With r²SCAN, we obtain for glide by [001] on the (100) slip plane of CuBe intermetallic (Pm-3m, No. 221) (remark: not checked against measurements) a unstable stacking fault energy (relaxed only along the normal) of 1802 mJ/m², a fraction of the slip at the energy's maximum (relaxed only along the normal) of 0.5 and a greatest restoring stress (relaxed only along the normal) of 21.07 GPa.

With DD-RSH-CAM, we obtain for Ta_Ga in hexagonal gallium nitride (remark: spin-orbit coupling matters here, and is left out; less sure for a partly filled d or f shell) a transition level above valence band (+2/+1) of 3.39 eV and a transition level below conduction band (+2/+1) of 0.25 eV.

With rev-vdW-DF2, we obtain for SiH2Cl2 adsorption on Ni-terminated δ-Ni2Si(100), axes ordered b < a < c (remark: this method missed its lab check on binding energies) a harmonic free energy of adsorption at 10 Pa (200 °C) of -0.62 eV, a harmonic free energy of adsorption at 10 Pa (300 °C) of -0.36 eV and a harmonic free energy of adsorption at 10 Pa (400 °C) of -0.11 eV.

With r²SCAN-D4//ωB97X-D3(BJ), we obtain for the gas-phase dissociative electron attachment e⁻ + SiH2BrI → SiH2Br⁻ + I (remark: not checked against measurements) a thermochemical threshold energy at 0 K of 1.20 eV.

With HSE06, we obtain for N-decorated O vacancy near the interface of amorphous Al2O3 on amorphous InGaZn4O7 (0.2 angstroms inside the Al2O3 (amorphous) from interface 1) (remark: one site in one model; a nearby site is lower; a lower state of another sort isn't counted; not checked against measurements) a binding energy (positive if bound) relative to a free N atom (charge +1 before and after) of 3.86 eV.

With r²SCAN + Boltzmann transport, we obtain for Al-terminated D022 Al3Nb(101) with a flat, clean surface (cut with its top layer 0.88 Å above the next (Al) layer, termination variant 1, primitive surface cell) (remark: this method missed its lab check on pure metals) a diffuseness 1 - p of electron scattering (share of drift momentum lost, 0 if specular) of 0.481, an added resistivity times thickness per surface of a thick film (averaged over current directions) of 72.85 μΩ cm nm, an added resistivity times thickness per surface of a thick film (current along [010]) of 30.19 μΩ cm nm, an added resistivity times thickness per surface of a thick film (current along [10-1]) of 115.51 μΩ cm nm, a diffuseness 1 - p of electron scattering (share of drift momentum lost, 0 if specular) (before relaxation) of 0.489 and an added resistivity times thickness per surface of a thick film (if it were fully diffuse) of 151.43 μΩ cm nm.

Calculations on the recoil ejection of SiH from the surface of Si(111) with one chemisorbed hydrogen atom on every atop site (COM kick to SiH along the outward normal, E_recoil = 8.74 eV, 3 Si-Si bonds to slab, group's Si at depth 1.50 Å from topmost atom, A_cell = 1.15 nm², T = 0 K, one run) with r²SCAN molecular dynamics yield a kinetic energy of the SiH along the normal (at 110.43 fs) of 0.38 eV.

With LAK on r²SCAN geometries, we obtain for a Ga atom (neighbours O at 1.84, 1.90, 1.93, 1.93 and 2.18 Å; nearest metal Ga at 2.86 Å; 3.8 Å from the defect) at an O vacancy (charge +1; the missing O was bonded to 1 Ga and 3 Zn; nearest metals Ga at 1.7 Å, Zn at 1.9 Å, Zn at 2.5 Å, Zn at 2.7 Å and Ga at 3.2 Å) in non-crystalline Ga-Zn oxide of metal composition Ga:Zn = 1:5 (remark: not checked against measurements; a learned potential made the glass; the isotropic part lacks core polarization; this form is never the stable one in HSE06) an isotropic ⁶⁹Ga hyperfine coupling of 23.2 MHz, a principal ⁶⁹Ga hyperfine value (smallest in size) of 20.6 MHz, a principal ⁶⁹Ga hyperfine value (middle in size) of 20.8 MHz and a principal ⁶⁹Ga hyperfine value (largest in size) of 28.3 MHz.

Calculations on an N atom (bonded to 2 C and Si, and to Si of the surface) of intact adsorbed SiMe2(NMe2)2 on SiO2 (amorphous, dried, strained and exposed Si, free OH: 1.4/nm²) (surface coverage 0.69 nm⁻²) with r²SCAN ΔSCF on r²SCAN+rVV10 geometries (remark: not checked against measurements; one small patch, and a learned potential made the glass; the surface is metastable, as it has a lower form) yield a core-level N 1s binding-energy shift (relative to N bonded to 2 C and Si in gaseous SiMe2(NMe2)2) of 2.41 eV, an initial-state part of the N 1s shift (relative to N bonded to 2 C and Si in gaseous SiMe2(NMe2)2) of 3.46 eV and a final-state (screening) part of the N 1s shift (relative to N bonded to 2 C and Si in gaseous SiMe2(NMe2)2) of -1.05 eV.

With r²SCAN+rVV10, we obtain for a perovskite superlattice with SrTiO3 and CaTiO3 layered parallel to the (001) plane (1 and 1 cation planes in turn, stress-free, space group Pmc21) (remark: not checked against measurements) an effective coordination number of Ca of 8.7, a largest displacement of Ca from its ideal site of 0.23 Å, a mean bond length of Ti of 1.948 Å, a shortest bond of Ti of 1.886 Å, an effective coordination number of Ti of 5.9 and a largest displacement of Ti from its ideal site of 0.10 Å.

With rev-vdW-DF2, we obtain for MoO2Cl adsorbed on Si-terminated tetragonal MoSi2(112) precovered with 12.1 O per nm² (1.24 nm² cell) (remark: this method missed its lab check on clean surfaces; the surface itself rearranges; the layer rearranges into a higher form than its reference, and a lower one may exist; the layer has a lower arrangement that the search missed; may include a further rebuilding of the surface) an adsorption energy (negative if bound) of -2.00 eV and a change in adsorption energy from the clean surface (positive if weaker) of 2.80 eV.

With B2GP-PLYP-D3(BJ)//ωB97X-D3(BJ), we obtain for the gas-phase dissociative electron attachment e⁻ + WO2(OMe)2 → WO2(OMe) + OCH3⁻ (remark: not checked against measurements) a thermochemical threshold energy at 0 K of 3.24 eV.